DFT results

The (100) surface of HgGeSe (P21/m) (7.9 Å film) was studied in PBEsol, where its theoretical VBM–CBM gap equals 0.56 eV. Ti2MoAlC2 (P63mc) was studied in HSE06, where its DOS near EF (about ±0.4 eV) equals 0.259 states/eV per atom. Within PET-MAD-S 1.6 (machine-learned potential), monoclinic Si3CN4 (Pm) is found to have a compression modulus of 140 GPa. Within MGGAC, the (1 0 0) facet of orthorhombic Sc2Co2Zn (Immm) (5.9 Å film) is found to have a DOS near EF (about ±0.2 eV) of 0.826 states/eV per atom. Within rVV10, a 2D slab of orthorhombic ZnSbI (Cmcm) (2 layers) is found to have an energy of cleavage of 0.29 J m⁻². orthorhombic Ru2Ni3Si5 (Cmmm) was studied in revTPSS (remark: doubtful: it includes the strain energy of another functional's geometry), where its formation energy per atom equals -0.54 eV/atom. Within HSE06, Ta2Mo4RuIr (Pmmm) is found to have a transverse elastic wave velocity in the polycrystal of 2.943 km s⁻¹ and a ΘD (elastic) of 392.3 K. SnTiO3 (P21/m) was studied in PBEsol, where its formation energy per atom equals -2.38 eV/atom. Within PET-OMat-S+D3(BJ) (machine-learned potential), a neutral S vacancy (site 6 of 7) in WMo3S7Se (Cm) (24-atom cell, from the pure elements) is found to have an energy of formation of 3.55 eV. Nb-site Ta (site 2 of 2) in trigonal Zr3Nb2MoN6 (P3m1) (1 in 8) was studied in r2SCAN, where its lattice parameter a equals 3.052 angstrom, its cell parameter along the c axis equals 16.66 angstrom, its average distance from the dopant site to its 6 nearest neighbors equals 2.204 angstrom and its relative change in volume per atom equals -0.048 %. A neutral O-site vacancy (next to 1 Fe) in rhombohedral Ba3FeO4 (R-3c) (32-atom cell) was studied in r2SCAN, where its net magnetic moment of the simulation cell (spin only) equals 14 μB and its maximum spin magnetic moment on a single atom equals 3.212 μB. The (10-11) facet of trigonal SrMg2P2O8 (P-3) (7.8 Å film) was studied in rMS-RPBEl (remark: doubtful: it includes the strain energy of another functional's geometry), where its surface formation energy equals 0.35 J m⁻². Within HSE06, a (100) thin film of Sr4Sb2N (about 10 Å thick (on the ordered crystal's own axes), with As for the outermost Sb) is found to have a theoretical VBM–CBM gap of 0.00 eV. The (110) surface of Mo4Cr5 (I4/mmm) (6.3 Å film) was studied in HSE06 (remark: doubtful: it includes the strain energy of another functional's geometry), where its surface formation energy equals 3.28 J m⁻². Within LDA, the (1 1 0) facet of β-cristobalite-type germanium oxide (I-42d) (7.2 Å film) is found to have an electron affinity (EA) of 5.90 eV. Within r2SCAN, Si-site Ge (site 2 of 4) in trigonal WSi4C5 (P3m1) (1 in 16) is found to have a DOS near EF (about ±0.4 eV) of 0.186 states/eV per atom.